| compound | symmetry | system | theory | result | measured |
|---|---|---|---|---|---|
| tetragonal KTl₅In₆Se₁₂ | P4/nbm, tetragonal | - | r²SCAN+rVV10 | density 6.68 g/cm³; energy above competing phases 0 meV/atom; cohesive energy 3.27 eV/atom | - |
| monoclinic Cu₂CdGeSe₃S | Cm, monoclinic | - | DFT-r2SCAN | density 5.43 g/cm³; energy above competing phases 9 meV/atom; cohesive energy 3.35 eV/atom | - |
| cubic perovskite SrSiO₃ | - | - | DFT-r2SCAN | density 5.55 g/cm³; energy above competing phases 284 meV/atom; cohesive energy 5.96 eV/atom | SrSiO3 (hexagonal SrSiO3): density = 3.65 g/cm³ (single crystal) |
| monoclinic V₃O₂Te₄ | C2/m, monoclinic | - | r²SCAN+rVV10 | density 5.42 g/cm³; energy above competing phases 202 meV/atom; cohesive energy 4.49 eV/atom; states at Fermi level 0.48 per eV per atom | - |
| KMgSn | P4/nmm | no spin | r²SCAN+rVV10 | density 3.09 g/cm³; cohesive energy 2.32 eV/atom; states at Fermi level 0.626 per eV per atom | - |
| Cs2PbHf2O6 | P21 | - | DFT-r2SCAN | density 7.40 g/cm³; energy above competing phases 63 meV/atom; cohesive energy 5.76 eV/atom | - |
| fcc Fe₂₃B₆ | - | - | DFT-r2SCAN | density 7.39 g/cm³; energy above competing phases 33 meV/atom; cohesive energy 5.10 eV/atom; states at Fermi level 0.51 per eV per atom | density = 7.38 g/cm³ (theoretical density) |
| Ba5Sr2O5(O2)2 | P-1 | - | DFT-r2SCAN | density 5.57 g/cm³; energy above competing phases 27 meV/atom; cohesive energy 4.99 eV/atom | - |
| trigonal NaTi₉S₁₆ | P-3m1, trigonal | - | DFT-r2SCAN | density 3.07 g/cm³; energy above competing phases 3 meV/atom; cohesive energy 5.06 eV/atom; states at Fermi level 0.46 per eV per atom | - |
| trigonal Nb₄V₁₂Au₈C₁₁ | P3m1, trigonal | - | DFT-r2SCAN | density 10.34 g/cm³; cohesive energy 5.97 eV/atom; states at Fermi level 0.616 per eV per atom | - |
| Hf2Pt2SnGe | P-4m2 | - | r²SCAN+rVV10 | density 12.93 g/cm³; energy above competing phases 18 meV/atom; cohesive energy 6.58 eV/atom | - |
| Cd2Al4Cr3Te12 | C2/m | - | r²SCAN+rVV10 | density 5.24 g/cm³; energy above competing phases 18 meV/atom; cohesive energy 3.31 eV/atom; states at Fermi level 0.32 per eV per atom | - |